Simulation summary

reaction CH$_3$CH$_2$OH* → CH$_2$CH$_2$OH* + H* on Rh(111) precovered with 1.3 hfac per nm², 1.57 nm² cell, hfac: hexafluoroacetylacetonate; r²SCAN+rVV10//rev-vdW-DF2 (remark: the same calculation in rev-vdW-DF2 missed its lab check on clean surfaces' barriers; the slab's lower magnetic state isn't used); activation energy from the adsorbed reactant 0.65 eV; reverse activation energy relative to the separately adsorbed products 0.64 eV
decomposition of adsorbed Ir(acac)(CO) to adsorbed Ir(CO) and adsorbed acetylacetonate on the (100) surface of iridium, acac: acetylacetonate; RPBE//rev-vdW-DF2 (remark: the saddle is mainly another motion than the bond's breaking); activation energy from the adsorbed reactant 0.57 eV